crystal; case; method; remark; reaction threshold energy from thermochemistry at 0 K [eV]
the gas-phase dissociative ionization e⁻ + BiF4 → BiF3 + F⁺ + 2 e⁻; -; PBE0-D3(BJ)//ωB97X-D3(BJ); not checked against measurements; 18.48
gas-phase dipolar dissociation e⁻ + Fe(CO)4(NH3) → Fe(CO)3(NH3)⁻ + CO⁺ + e⁻; -; ωB97M-V//ωB97X-D3(BJ); "not checked against measurements; the double hybrid and the other functionals disagree; spin-contaminated"; 14.71
reaction GaH3(AsH3)(g) + e⁻ → GaH3⁻(g) + AsH3(g); -; PBE0-D3(BJ)//ωB97X-D3(BJ); not checked against measurements; 0.07
gas-phase negative ion formation via e⁻ + W(CF3)Cl5 → W(CF3)Cl4 + Cl⁻; -; r2SCAN-D4//ωB97X-D3(BJ); not checked against measurements; -1.09
gas-phase electron-impact dissociative ionization B(NH3) + e⁻ → B⁺ + NH3 + 2e⁻; -; ωB97M-V//ωB97X-D3(BJ); "not checked against measurements; the neutral has a lower form"; 8.79
gas-phase DEA reaction ZrF2Cl2 + e⁻ → ZrFCl2⁻ + F; -; r2SCAN-D4//ωB97X-D3(BJ); "not checked against measurements; a ground state's spin is unsure"; 5.54
gas-phase dissociative electron attachment e⁻ + AlH2(OMe) → AlH2⁻ + OCH3; -; r2SCAN-D4//ωB97X-D3(BJ); not checked against measurements; 3.71
gas-phase EI fragmentation pathway W(C2H4)(CO)5 + e⁻ → [W(C2H4)(CO)4]⁺ + CO + 2e⁻; -; r2SCAN-D4//ωB97X-D3(BJ); not checked against measurements; 9.69
gas-phase EI fragmentation pathway AlH2(PH3) + e⁻ → [AlH2]⁺ + PH3 + 2e⁻; -; r2SCAN-D4//ωB97X-D3(BJ); not checked against measurements; 7.98
reaction SiOCl(OH)(g) + e⁻ → SiOCl⁻(g) + OH(g); -; ωB97M-V//ωB97X-D3(BJ); not checked against measurements; 2.02
gas-phase dipolar dissociation e⁻ + CF3CHO → CF3⁻ + HCO⁺ + e⁻; parent molecule: trifluoroacetaldehyde; CCSD(T)//ωB97X-D3(BJ); not checked against measurements; 9.89
gas-phase ion-pair dissociation e⁻ + O2CH → CO2⁺ + H⁻ + e⁻; parent molecule: the neutral radical of the formato ligand; ωB97M-V//ωB97X-D3(BJ); not checked against measurements; 12.37
gas-phase DEA reaction TiCl4(OH2) + e⁻ → TiCl3(OH2)⁻ + Cl; -; B2GP-PLYP-D3(BJ)//ωB97X-D3(BJ); not checked against measurements; 1.74
gas-phase dissociative ionization e⁻ + SiMe3 → SiMe2 + CH3⁺ + 2 e⁻; -; CCSD(T)//ωB97X-D3(BJ); not checked against measurements; 12.46
gas-phase dissociative ionization e⁻ + GeMe(NH2) → Ge(NH2)⁺ + CH3 + 2 e⁻; -; r2SCAN-D4//ωB97X-D3(BJ); not checked against measurements; 9.52
the gas-phase dissociative ionization e⁻ + PdOBr → PdBr⁺ + O + 2 e⁻; -; ωB97M-V//ωB97X-D3(BJ); "not checked against measurements; unsure, as CCSD(T) disagrees"; 11.41
gas-phase dissociative ionization e⁻ + GeMe2(NH2) → GeMe(NH2)⁺ + CH3 + 2 e⁻; -; r2SCAN-D4//ωB97X-D3(BJ); not checked against measurements; 9.50
the gas-phase dissociative electron attachment e⁻ + GeF(OH) → Ge(OH)⁻ + F; -; CCSD(T)//ωB97X-D3(BJ); not checked against measurements; 5.08
the gas-phase dissociative ionization e⁻ + RuH(CO) → Ru(CO) + H⁺ + 2 e⁻; -; ωB97M-V//ωB97X-D3(BJ); not checked against measurements; 16.25
the gas-phase ion-pair formation e⁻ + AsH2(OH) → AsH2⁺ + OH⁻ + e⁻; -; CCSD(T)//ωB97X-D3(BJ); not checked against measurements; 10.84
gas-phase ion-pair dissociation e⁻ + MnBr(CO)2 → Mn(CO)2⁺ + Br⁻ + e⁻; -; r2SCAN-D4//ωB97X-D3(BJ); not checked against measurements; 7.14
the gas-phase dissociative electron attachment e⁻ + YCl3(PH3) → YCl2(PH3)⁻ (as loosely held pieces) + Cl; -; r2SCAN-D4//ωB97X-D3(BJ); "not checked against measurements; a ground state's spin is unsure"; 4.86
gas-phase dissociative electron attachment e⁻ + SnMe3F → SnMe2F + CH3⁻; -; r2SCAN-D4//ωB97X-D3(BJ); not checked against measurements; 2.80
gas-phase EI fragmentation pathway Ru(CO)3(PH3) + e⁻ → [Ru(CO)3]⁺ + PH3 + 2e⁻; -; ωB97M-V//ωB97X-D3(BJ); "not checked against measurements; far from the other functionals"; 8.64